monoclinic La₂OSe₂ (space group P2₁/c), 600 K by r2SCAN meta-GGA => 50% thermal conductivity accumulation frequency 38 1/cm, 90% thermal conductivity accumulation frequency 111 1/cm
Ca2VO3 (space group Immm), at 300 K by r2SCAN+U => cubic anharmonic force as a percentage of the harmonic force at classical thermal displacements 15, % of heat-carrying phonon scattering from 4ph processes 9, coherence contribution to lattice thermal conductivity in percent 1
cubic NaBrO₃ (space group P2₁3), holes by HSE06 + spin-orbit coupling (remark: The holes are so heavy that they may hop rather than move in bands, which the calculation assumes) => S at carrier concentration 1e+18 cm⁻³ and T = 600 K 828 μV K⁻¹, S at carrier concentration 1e+19 cm⁻³ and T = 600 K 630 μV K⁻¹, S at carrier concentration 1e+20 cm⁻³ and T = 600 K 431 μV K⁻¹, S at carrier concentration 1e+21 cm⁻³ and T = 600 K 228 μV K⁻¹
monoclinic Zn(N₃)₂ (space group C2) by r2SCAN meta-GGA => mean Zn on-site force constant 165 N/m, mean N on-site force constant 722 N/m